Simulation summary

[optB88-vdW//rev-vdW-DF2] PF3(ads) on Rh(111) (remark: the same calculation in rev-vdW-DF2 missed its lab check on binding energies): ΔG_ads (harmonic approximation, 200 °C, 10 Pa) = -0.53 eV, ΔG_ads (harmonic approximation, 300 °C, 10 Pa) = -0.28 eV, ΔG_ads (harmonic approximation, 400 °C, 10 Pa) = -0.04 eV
[RPBE//rev-vdW-DF2] CH2NH adsorbed on Si/Ti-terminated Ti5Si3(0001) (remark: the same calculation in rev-vdW-DF2 missed its lab check on binding energies; its magnetic state may differ from rev-vdW-DF2's; the program warned about an electronic state): ΔG_ads (harmonic approximation, 200 °C, 10 Pa) = -0.49 eV, ΔG_ads (harmonic approximation, 300 °C, 10 Pa) = -0.22 eV, ΔG_ads (harmonic approximation, 400 °C, 10 Pa) = 0.05 eV
[r2SCAN+rVV10//rev-vdW-DF2] CH3CH(CH3)NCHCHNH* on Ni/Si-terminated NiSi(111) (remark: the same calculation in rev-vdW-DF2 missed its lab check on binding energies; the surface itself rearranges): ΔG_ads (harmonic approximation, 200 °C, 10 Pa) = -2.54 eV, ΔG_ads (harmonic approximation, 300 °C, 10 Pa) = -2.20 eV, ΔG_ads (harmonic approximation, 400 °C, 10 Pa) = -1.88 eV
[rev-vdW-DF2] Hacac(ads) on Ir(111), Hacac: acetylacetone (enol) (remark: this method missed its lab check on binding energies): ΔG_ads (harmonic approximation, 200 °C, 10 Pa) = 0.00 eV, ΔG_ads (harmonic approximation, 300 °C, 10 Pa) = 0.30 eV, ΔG_ads (harmonic approximation, 400 °C, 10 Pa) = 0.60 eV
[optB88-vdW//rev-vdW-DF2] BCl3 adsorbed on Ru(0001) (remark: the same calculation in rev-vdW-DF2 missed its lab check on binding energies): ΔG_ads (harmonic approximation, 200 °C, 10 Pa) = -0.34 eV, ΔG_ads (harmonic approximation, 300 °C, 10 Pa) = -0.09 eV, ΔG_ads (harmonic approximation, 400 °C, 10 Pa) = 0.15 eV
[r2SCAN+rVV10//rev-vdW-DF2] NO adsorbate on the silicon-terminated (112) face of tetragonal-phase MoSi2 (remark: the same calculation in rev-vdW-DF2 missed its lab check on binding energies; the surface itself rearranges): ΔG_ads (harmonic approximation, 200 °C, 10 Pa) = -1.27 eV, ΔG_ads (harmonic approximation, 300 °C, 10 Pa) = -1.01 eV, ΔG_ads (harmonic approximation, 400 °C, 10 Pa) = -0.75 eV
[rev-vdW-DF2] SiCl(CH3)3(ads) on Co(0001) (remark: this method missed its lab check on binding energies): ΔG_ads (harmonic approximation, 200 °C, 10 Pa) = 0.63 eV, ΔG_ads (harmonic approximation, 300 °C, 10 Pa) = 0.87 eV, ΔG_ads (harmonic approximation, 400 °C, 10 Pa) = 1.10 eV
[r2SCAN+rVV10//rev-vdW-DF2] C2H4(ads) on Ni(111) (remark: the same calculation in rev-vdW-DF2 missed its lab check on binding energies): ΔG_ads (harmonic approximation, 200 °C, 10 Pa) = -0.11 eV, ΔG_ads (harmonic approximation, 300 °C, 10 Pa) = 0.13 eV, ΔG_ads (harmonic approximation, 400 °C, 10 Pa) = 0.38 eV
[optB88-vdW//rev-vdW-DF2] CH3CHCH2 adsorbed on Mo(111) (remark: the same calculation in rev-vdW-DF2 missed its lab check on binding energies): ΔG_ads (harmonic approximation, 200 °C, 10 Pa) = -0.20 eV, ΔG_ads (harmonic approximation, 300 °C, 10 Pa) = 0.07 eV, ΔG_ads (harmonic approximation, 400 °C, 10 Pa) = 0.33 eV
[optB88-vdW//rev-vdW-DF2] CH3 on the Al-terminated (110) surface of Al3Ti (remark: the same calculation in rev-vdW-DF2 missed its lab check on binding energies): ΔG_ads (harmonic approximation, 200 °C, 10 Pa) = -0.82 eV, ΔG_ads (harmonic approximation, 300 °C, 10 Pa) = -0.60 eV, ΔG_ads (harmonic approximation, 400 °C, 10 Pa) = -0.39 eV
[optB88-vdW//rev-vdW-DF2] SiH2Cl2(ads) on TiSi2(021) (C49 structure, Si termination, a < c < b) (remark: the same calculation in rev-vdW-DF2 missed its lab check on binding energies; some starts fell apart, so it may be short-lived): ΔG_ads (harmonic approximation, 200 °C, 10 Pa) = 0.74 eV, ΔG_ads (harmonic approximation, 300 °C, 10 Pa) = 0.97 eV, ΔG_ads (harmonic approximation, 400 °C, 10 Pa) = 1.19 eV
[optB88-vdW//rev-vdW-DF2] TiN(100) slab, N/Ti-terminated, with adsorbed atomic Br (remark: the same calculation in rev-vdW-DF2 missed its lab check on binding energies): ΔG_ads (harmonic approximation, 200 °C, 10 Pa) = -2.58 eV, ΔG_ads (harmonic approximation, 300 °C, 10 Pa) = -2.39 eV, ΔG_ads (harmonic approximation, 400 °C, 10 Pa) = -2.19 eV
[rev-vdW-DF2] CoAl(110) slab, Al/Co-terminated, with adsorbed atomic Cl (remark: this method missed its lab check on binding energies): ΔG_ads (harmonic approximation, 200 °C, 10 Pa) = -2.81 eV, ΔG_ads (harmonic approximation, 300 °C, 10 Pa) = -2.60 eV, ΔG_ads (harmonic approximation, 400 °C, 10 Pa) = -2.39 eV
[optB88-vdW//rev-vdW-DF2] CH3F* on Al/Ni-terminated NiAl(110) (remark: the same calculation in rev-vdW-DF2 missed its lab check on binding energies): ΔG_ads (harmonic approximation, 200 °C, 10 Pa) = 0.73 eV, ΔG_ads (harmonic approximation, 300 °C, 10 Pa) = 0.92 eV, ΔG_ads (harmonic approximation, 400 °C, 10 Pa) = 1.12 eV
[r2SCAN+rVV10//rev-vdW-DF2] SiH2Cl2 adsorbed on Si-terminated ZrSi2(021) (axes c < a < b) (remark: the same calculation in rev-vdW-DF2 missed its lab check on binding energies): ΔG_ads (harmonic approximation, 200 °C, 10 Pa) = 0.74 eV, ΔG_ads (harmonic approximation, 300 °C, 10 Pa) = 0.98 eV, ΔG_ads (harmonic approximation, 400 °C, 10 Pa) = 1.22 eV
[optB88-vdW//rev-vdW-DF2] WH2Cp2 adsorbed on W(110) (remark: the same calculation in rev-vdW-DF2 missed its lab check on binding energies; some starts fell apart, so it may be short-lived): ΔG_ads (harmonic approximation, 200 °C, 10 Pa) = -3.52 eV, ΔG_ads (harmonic approximation, 300 °C, 10 Pa) = -3.24 eV, ΔG_ads (harmonic approximation, 400 °C, 10 Pa) = -2.96 eV
[RPBE//rev-vdW-DF2] adsorbed SiCl3OC(CH3)(CHC(CH3)(O)) on PtSi(011) (Si termination, lattice parameters b < a < c) (remark: the same calculation in rev-vdW-DF2 missed its lab check on binding energies; a lower, chelated state may have been missed): ΔG_ads (harmonic approximation, 200 °C, 10 Pa) = 0.40 eV, ΔG_ads (harmonic approximation, 300 °C, 10 Pa) = 0.71 eV, ΔG_ads (harmonic approximation, 400 °C, 10 Pa) = 1.01 eV
[rev-vdW-DF2] Al(C2H5)3* on Al/Sc-terminated Al3Sc(111) (remark: this method missed its lab check on binding energies): ΔG_ads (harmonic approximation, 200 °C, 10 Pa) = -0.04 eV, ΔG_ads (harmonic approximation, 300 °C, 10 Pa) = 0.25 eV, ΔG_ads (harmonic approximation, 400 °C, 10 Pa) = 0.54 eV
[rev-vdW-DF2] HMe-amd adsorbed on Al/Rh-terminated RhAl(110), HMe-amd: N,N'-dimethylacetamidine (remark: this method missed its lab check on binding energies): ΔG_ads (harmonic approximation, 200 °C, 10 Pa) = 0.18 eV, ΔG_ads (harmonic approximation, 300 °C, 10 Pa) = 0.51 eV, ΔG_ads (harmonic approximation, 400 °C, 10 Pa) = 0.82 eV
[rev-vdW-DF2] (CH3)3CNH2 adsorbate on the mixed molybdenum/nitrogen termination of beta-Mo2N(001) (remark: this method missed its lab check on binding energies): ΔG_ads (harmonic approximation, 200 °C, 10 Pa) = -0.27 eV, ΔG_ads (harmonic approximation, 300 °C, 10 Pa) = -0.01 eV, ΔG_ads (harmonic approximation, 400 °C, 10 Pa) = 0.26 eV
[optB88-vdW//rev-vdW-DF2] cyclo[CH(CH2CH3)CH2CH2CH2CH2] adsorbed on Co/Si-terminated CoSi2(110) (remark: the same calculation in rev-vdW-DF2 missed its lab check on binding energies): ΔG_ads (harmonic approximation, 200 °C, 10 Pa) = 0.47 eV, ΔG_ads (harmonic approximation, 300 °C, 10 Pa) = 0.73 eV, ΔG_ads (harmonic approximation, 400 °C, 10 Pa) = 0.99 eV
[rev-vdW-DF2] tetragonal WSi2(112) slab, Si-terminated, with adsorbed atomic F (remark: this method missed its lab check on binding energies): ΔG_ads (harmonic approximation, 200 °C, 10 Pa) = -4.64 eV, ΔG_ads (harmonic approximation, 300 °C, 10 Pa) = -4.43 eV, ΔG_ads (harmonic approximation, 400 °C, 10 Pa) = -4.22 eV
[optB88-vdW//rev-vdW-DF2] C2H2 on the Si-terminated (10-12) surface of NbSi2 (remark: the same calculation in rev-vdW-DF2 missed its lab check on binding energies): ΔG_ads (harmonic approximation, 200 °C, 10 Pa) = -1.32 eV, ΔG_ads (harmonic approximation, 300 °C, 10 Pa) = -1.06 eV, ΔG_ads (harmonic approximation, 400 °C, 10 Pa) = -0.80 eV
[rev-vdW-DF2] Si2Cl6 adsorbed on the Si-terminated HfSi(210) surface (b < c < a) (remark: this method missed its lab check on binding energies; a pose with a barely broken bond is lower; some starts fell apart, so it may be short-lived): ΔG_ads (harmonic approximation, 200 °C, 10 Pa) = -0.24 eV, ΔG_ads (harmonic approximation, 300 °C, 10 Pa) = 0.03 eV, ΔG_ads (harmonic approximation, 400 °C, 10 Pa) = 0.30 eV